Calculated properties

tetragonal Al3Nb in I4/mmm, no. 139, D0₂₂-type, tensile strain along [100] with all other stress components relaxed by DFT (r2SCAN) (remark: past the first instability in r2SCAN) => E_strain at tensile strain ε = 15% 204.9 meV atom⁻¹, E_strain at tensile strain ε = 15.7% 220.5 meV atom⁻¹, E_strain at tensile strain ε = 16.2% 233.6 meV atom⁻¹, E_strain at tensile strain ε = 16.9% 247.6 meV atom⁻¹, E_strain at tensile strain ε = 17.5% 260.2 meV atom⁻¹
cubic AlFe in Pm-3m, no. 221, under (112)[-1-11] shear, all other stress components relaxed by DFT (r2SCAN) (remark: a lower, probably false magnetic state was set aside; run without spin, though a magnetic state lies lower at the highest stress; past the first instability in r2SCAN) => elastic strain energy per atom at a shear strain of 10.5% 33.3 meV atom⁻¹, elastic strain energy per atom at a shear strain of 14% 57.3 meV atom⁻¹, elastic strain energy per atom at a shear strain of 17.5% 86.5 meV atom⁻¹, elastic strain energy per atom at a shear strain of 21% 120.1 meV atom⁻¹, elastic strain energy per atom at a shear strain of 24.5% 157.5 meV atom⁻¹, elastic strain energy per atom at a shear strain of 25.6% 169.2 meV atom⁻¹